Simulation summary

cubic Fr2PdH6 in Fm-3m, No. 225, at 3 gigapascals; r2SCAN+SOC; volume: 18 Å³ per atom
Hf2MoPt in Fm-3m; SevenNet-l3i5 (machine-learned potential); volume: 18 Å³ per atom
CdLaY in Cmcm; DFT-PBEsol; volume: 29 Å³ per atom
trigonal PbZnSnS3 in P3m1, No. 156; vdW-DF2 (remark: doubtful: it relaxed to a cell whose proportions differ from the given one's by over 8%); volume: 28 Å³ per atom